DLPNO-CCSD(T)/CBS//B3LYP-D4 plus ωB97M-V/SMD solvation predicts that the oxidation of the Si–H bond in SiH3-H by ClO⁻ in water (reactants plus 3 explicit H2O, etchant conc. 1 M, multistep oxidative route) (remark: this method missed its lab check; only the oxidant's O transfer was searched, and its Cl transfer may be much faster) has an effective activation Gibbs energy at 25 °C (maximum rise above the lowest preceding minimum, reactants included) of 89.4 kJ/mol and a log10 of the per-bond transition state theory rate in s⁻¹ at 25 °C in 1 M etchant of -2.9.

r2SCAN meta-GGA gives an O vacancy in the near-interface region of crystalline monoclinic HfO2(001) on amorphous SiO2 (0.8 Å into the monoclinic HfO2 from interface 2, total charge 0, reaction: among the atoms of the O vacancy + H2, a step that forms Hf-H) (remark: one path at one site in one model; not checked against measurements) a final-state energy, EFS, with the bare neutral site and H2 in the gas phase as the energy zero of -2.10 eV.